CoPtNi4Cu2 (space group P3m1), at 5 GPa; DFT (PBEsol); change in volume -2.199 %